{"compound": "C6H6AgN3O5", "space_group": "P-1, #2", "method": "r²SCAN+SOC", "spin-orbit-induced spin splitting in the valence band [meV]": 0.00, "valence-band spin-splitting coefficient α [eV Å]": 0.00, "CB spin splitting [meV]": 0.00, "coefficient α of the linear-in-k spin splitting in the conduction band [eV Å]": 0.00}
{"compound": "InSbI4", "space_group": "C2/m, #12", "method": "r²SCAN+SOC", "spin-orbit-induced spin splitting in the valence band [meV]": 0.00, "valence-band spin-splitting coefficient α [eV Å]": 0.00, "CB spin splitting [meV]": 0.00, "coefficient α of the linear-in-k spin splitting in the conduction band [eV Å]": 0.00}